crystal; space group; case; theory; result; experiment
calcite-type FeBO3; -; -; DFT (PBE); largest atomic spin magnetic moment 3.753 μB; ordered moment = 4.7 μB (for Fe, 77 K)
monoclinic Ir1 Na4 O6 Ru1; C2; -; DFT (PBE); "largest atomic spin magnetic moment 1.537 μB; ΔH_mix relative to Na2IrO3 (C2/m) and Na2RuO3 (C2/m) -10.62 meV/atom"; -
trigonal C6 Ge2 Pb3 Si1; P31m; neutral point defect Vac_Pb, 36-atom simulation cell; r2SCAN+rVV10; largest atomic spin magnetic moment 0.485 μB; -
ilmenite NiTiO3; -; -; AM05; largest atomic spin magnetic moment 1.479 μB; ordered moment = 2.3 μB (for Ni, neutron diffraction)